Simulation summary

YAl₃N₄ [Cm, No. 8], silicon substitutional on nitrogen, alloy with ordered site occupancy, 2a crystallographic site with 4 adjacent aluminum atoms, 2.02 Å away on average; DD-RSH-CAM (remark: a lower state may be missing; this method missed its lab check on levels); FWHM at room temperature of the luminescence from hole capture by a centre of charge -1 0.52 eV
GaAl7N8 [Cm], Hf on Ga's site, an ordered alloy; DD-RSH-CAM (remark: a lower state may be missing; this method missed its lab check on levels); FWHM at room temperature of the luminescence from hole capture by a centre of charge 0 0.72 eV
wurtzite CdS, titanium substitutional on cadmium; DD-RSH-CAM (remark: this method missed its lab check on levels); full width at half maximum of the emission band at room temperature for electron capture at charge +2 0.47 eV
MgO [Fm3̄m, No. 225], nitrogen interstitial defect; DD-RSH-CAM (remark: a lower state may be missing; this method missed its lab check on levels); full width at half maximum of the emission band at room temperature for electron capture at charge +1 1.14 eV
3C-SiC, potassium interstitial defect; HSE06 (remark: a lower state may be missing; this method missed its lab check on levels); FWHM at room temperature of the luminescence from hole capture by a centre of charge 0 0.33 eV
ZrO₂ [Pca2₁, No. 29], titanium substitutional on zirconium; HSE06 (remark: this method missed its lab check on levels); FWHM at room temperature of the luminescence from hole capture by a centre of charge -1 0.70 eV
bixbyite Dy₂O₃, calcium substitutional on dysprosium, 8a site, CN = 6 (O), d_avg = 2.28 Å; DD-RSH-CAM (remark: a lower state may be missing; this method missed its lab check on levels); full width at half maximum of the emission band at room temperature for electron capture at charge 0 0.70 eV
rutile TiO₂ [P4₂/mnm, No. 136], chlorine substitutional on oxygen; HSE06 (remark: this method missed its lab check on levels); FWHM at room temperature of the luminescence from hole capture by a centre of charge 0 0.67 eV